Task: estimate the MACE-MPA-0 (machine-learned potential) result for Nb substituting for Ta in Ta (Im-3m) (1 in 32).
Answer: substitution energy -0.02 eV

Task: estimate the GGA-PBE result for an indium-for-aluminum substitution in tetragonal Al4MgO8Zn (I-4m2, #119) (1 in every 8 substituted) (remark: doubtful: it includes the strain energy of another functional's geometry).
Answer: substitution energy 4.62 eV

Q: What does GGA-PBEsol give for Ni substituting for Li in LiC6 (P6/mmm) (under -3% of biaxial strain in the (0001) plane, 1 in 6)?
A: The substitution energy is 1.98 eV.

Q: What does DFT-LDA give for a tantalum-for-niobium substitution in trigonal CN2NbW2 (P3m1, #156) (1 in every 4 substituted) (remark: doubtful: it includes the strain energy of another functional's geometry)?
A: The substitution energy is 0.02 eV.

Task: estimate the DFT-LDA result for an indium-for-tin substitution in trigonal Ge3Si2Sn (P3m1, #156) (1 in every 4 substituted) (remark: doubtful: it includes the strain energy of another functional's geometry).
Answer: substitution energy 0.09 eV

Q: What does PET-OMAD-S (machine-learned potential) give for an indium-for-silicon substitution (next to 3 C) in trigonal C3GeSi3Sn (P3m1, #156) (1 in every 12 substituted)?
A: The substitution energy is 0.62 eV.

Task: estimate the GGA-PBE result for a tin-for-phosphorus substitution (site 1 of 2) in triclinic silver manganese phosphate (AgMnPO4) (P-1, #2) (1 in every 4 substituted).
Answer: substitution energy 3.54 eV

Task: estimate the optB88-vdW result for As substituting for Se (site 3 of 6) in WMoTeSe3 (P1) (1 in 12).
Answer: substitution energy 1.38 eV

Q: What does GGA-PBE give for Al substituting for Si (next to 1 Ge and 3 Sn) in Si2GeSn (R3m) (1 in 14)?
A: The substitution energy is 0.45 eV.

Q: What does r²SCAN+D3(BJ) give for a vanadium-for-hafnium substitution (next to 4 S and 2 Se) in monoclinic Hf3S5Se3Zr (Cm, #8) (1 in every 6 substituted)?
A: The substitution energy is 2.90 eV.

Q: What does WC give for Si substituting for P in InGa2PAs2 (Cm) (1 in 5) (remark: doubtful: it includes the strain energy of another functional's geometry)?
A: The substitution energy is 1.51 eV.

Q: What does rev-vdW-DF2 give for a bismuth-for-selenium substitution (next to 3 Ge) in rhombohedral GeSb2Se4 (R3m, #160) (1 in every 16 substituted)?
A: The substitution energy is 1.05 eV.